Computed values

[r²SCAN] a-InGaZnO4 model prepared by cooling at 270 K/ps, Ga atom (bonded to 5 O; 3.73 Å from the defect) at an O vacancy (charge 0; the missing O was bonded to 1 Ga and 2 Zn; nearest metals Ga at 1.5 Å, Zn at 1.7 Å, Zn at 1.9 Å, Ga at 2.7 Å and Ga at 2.7 Å) (remark: not checked against measurements; a learned potential made the glass; includes a lasting rearrangement of the glass; with the core hole its sign may differ): initial-state ΔBE(Ga 1s) vs. the Ga mean in the defect-free film = 0.00 eV, defect-induced initial-state shift in the Ga 1s binding energy of the same atom = 0.09 eV